{"compound": "In2GaSbAs2", "space_group": "Cm", "method": "PET-OMat-S (machine-learned potential)", "remark": "without LO-TO splitting", "highest optical phonon frequency at Γ [cm⁻¹]": 229}
{"compound": "SnSi5", "space_group": "I-4m2, tetragonal", "method": "WC", "formation enthalpy [eV per atom]": 0.1}
{"compound": "NbWS4", "system": "sheet", "method": "DFT-PBEsol", "work function [eV]": 5.9}
{"compound": "IrRhPd2", "space_group": "C2/m", "system": "-1% uniaxial strain along [001]", "method": "DFT-PBEsol", "maximum first-shell bond length around palladium [Å]": 2.725, "average Poisson strain [%]": 0.317}
{"compound": "SbTaC2", "space_group": "P6_3mc, hexagonal", "method": "DFT-r2SCAN", "mass per unit volume [g/cm³]": 6.888, "mean nearest-neighbor separation [Å]": 2.101, "a-axis length [Å]": 3.391, "c-axis lattice parameter [Å]": 15.82, "⟨d⟩ from the Ta site to its 4 NNs [Å]": 2.052}
{"compound": "TiTaRuCo", "space_group": "P4mm", "method": "DFT-r2SCAN", "a-axis length [Å]": 3.075, "c-axis lattice parameter [Å]": 6.171, "mass per unit volume [g/cm³]": 11.06, "mean nearest-neighbor separation [Å]": 2.645}
{"compound": "BiScSTe2", "system": "two-dimensional crystal, both in-plane lattice constants changed by +1%", "method": "DFT-HSE06", "theoretical lowest direct bandgap [eV]": 1.398}
{"compound": "HgZnPI", "space_group": "Pmm2, orthorhombic", "system": "(001) biaxial strain, ε = -1%", "method": "mBJ", "theoretical VBM–CBM gap [eV]": 2.0}
{"compound": "Al2InGaO6", "space_group": "P-6m2", "method": "RPBE", "remark": "doubtful: it includes the strain energy of another functional's geometry", "formation enthalpy [eV per atom]": -1.8}
{"compound": "PAsO4", "space_group": "Pnma, orthorhombic", "system": "(001) biaxial strain, ε = -2.4%", "method": "PBE+D3(BJ)", "remark": "doubtful", "frequency of the lowest Γ-point optical mode (negative values denote imaginary frequencies) [cm⁻¹]": 15.17}
{"compound": "AgBiCrMoO8", "space_group": "I-4", "method": "DFT-PBE", "a-axis length [Å]": 5.230, "c-axis lattice parameter [Å]": 11.82, "mass per unit volume [g/cm³]": 6.089, "mean nearest-neighbor separation [Å]": 1.854, "minimum first-shell distance around Ag [Å]": 2.534, "maximum first-shell bond length around silver [Å]": 2.607}
{"compound": "ordered Sn0.1Si0.4Ge0.5", "space_group": "R3m, rhombohedral", "method": "MACE-MPA-0 (machine-learned potential)", "bulk modulus [GPa]": 69}